Crystal & Space group & System & Method & Result \\
\hline
Co6IrNi & P-6m2 & neutral vacancy on the Co sublattice (site 2 of 2), 24 atoms/cell & DFT (r2SCAN) & density of states within about 0.4 eV of the Fermi level 0.838 states/eV per atom; spin polarisation near the Fermi level -59.30 %; net spin moment of the cell 35.57 μB; largest spin moment on one atom 1.996 μB \\
IrLaPRhSn & P4/nmm & - & DFT (r2SCAN) & density of states within about 0.4 eV of the Fermi level 0.424 states/eV per atom \\
Nb8Ta3(001) surface & C2/m & 12.4 Å thick & rev-vdW-DF2 & density of states within about 0.2 eV of the Fermi level 1.301 states/eV per atom \\
La2ZnCdSi2 & C2 & - & DFT (PBEsol) & lattice constant a 6.063 Å; lattice constant b 14.99 Å; lattice constant c 4.218 Å; density 6.171 g/cm³; mean distance to the nearest neighbour 2.709 Å; mean distance from Zn to its 3 nearest neighbours 2.412 Å \\